Formula, Case, Functional, Remark, Initial-state O 1s binding-energy shift (relative to its element's mean in the defect-free film) [eV], Initial-state O 1s binding-energy shift (relative to the same atom without the defect) [eV]
low-density amorphous structure of InGaZnO4 at 4.75 grams per cubic centimetre, "O atom (bonded to 2 In and 1 Ga; 2.66 Å from the defect) at interstitial H (charge -1; as a hydroxyl; nearest metals Ga at 2.4 Å, In at 2.5 Å, Zn at 2.7 Å, In at 2.9 Å and In at 3.0 Å)", r2SCAN, "not checked against measurements; a learned potential made the glass; metals trap two of the electrons, and in HSE06 such forms are almost never as stable as charge +1; without the cell's charged background, about 0.2 eV higher per unit of positive charge; with the core hole its sign may differ", -0.22, 0.22